Simulation summary

Crystal, Symmetry, Method, "Absorption cross section per particle volume (C_abs/V) for a small sphere immersed in water, 400 to 700 nm [μm²/μm³]", "Absorption cross section per particle volume (C_abs/V) for a small sphere immersed in water, 700 to 1350 nm [μm²/μm³]"
Y3ZrAl8, P3m1, r2SCAN, 11, 4.7
BaPt2ZnIn, I-4m2, r2SCAN, 20, 7.2
Ca2Cu3Al, P63/mmc, r2SCAN, 26, 4.6
Ca8Pt2Au3, Cmmm, r2SCAN, 45, 5.4
Mg4CuGa, C2/c, r2SCAN, 8.9, 2.4
TlAgZrTeSeS, P21/m, r2SCAN+rVV10, 8.0, 0.97
Sr2Bi4Sb, Fmmm, r2SCAN+rVV10, 25, 2.7
LiNbOsAl, F-43m, r2SCAN, 14, 6.2
Au3P, Pmmn, r2SCAN, 17, 4.6
Pd3Ga2, I4/mmm, r2SCAN, 30, 3.6
CaNiGe, P21/c, r2SCAN, 22, 5.8
La4Ag3Au2, P-3m1, r2SCAN, 27, 5.7